Simulation summary

rhombohedral perovskite LaCuO3, Re-on-Cu substitution, 1 in every 8 substituted by HSE (remark: doubtful: a missing or small moment may come from starting with too little spin, or none) => substitution energy -8.52 eV
RuRh2Pt(100) surface (I-4m2), film thickness 7.6 Å by HSE => work function 5.28 eV
TaRhSi (Pnma), Nb-on-Ta substitution, 1 in every 8 substituted by r²SCAN => lattice constant a 6.381 Å, lattice constant b 3.741 Å, lattice constant c 7.293 Å, mean distance from the doped site to its 15 nearest neighbours 2.942 Å, change in volume per atom 0.126 %
Zr3Ir2RhAl3 (P31m), neutral C interstitial defect, 27-atom simulation cell by GGA-PBEsol => density of states within about 0.4 eV of the Fermi level 0.545 states/eV per atom
ScZrNi2 (Fm-3m) by GGA-PBEsol => density of states within about 0.4 eV of the Fermi level 0.908 states/eV per atom
TaP (I41md), neutral N interstitial, 36-atom cell, P-rich by MACE-MPA-0 (machine-learned potential) => defect formation energy 1.21 eV
CaLu2O4 (Cmcm) by r²SCAN (remark: doubtful) => hole mass (harmonic mean over directions) 1.368 m_e
Hf2ZrNbN4 (Pmm2), neutral Nb vacancy, 32-atom cell, from the pure elements by GGA-PBEsol => defect formation energy 1.32 eV